formula; theory; nearest-neighbour Al_ads–Cu_surf distance [Å]; shortest Al_ads–Al_surf distance [Å]; nearest-neighbour Cl_ads–Al_surf distance [Å]; Al–C bond length in the adsorbate [Å]; C–C bond distance in the adsorbate [Å]; max. Al-Cl bond length (adsorbate) [Å]
Al(C2H5)Cl2 adsorbed on Al/Cu-terminated θ-CuAl2(101); rev-vdW-DF2; 2.38; 2.98; 2.31; 1.96; 1.53; 2.43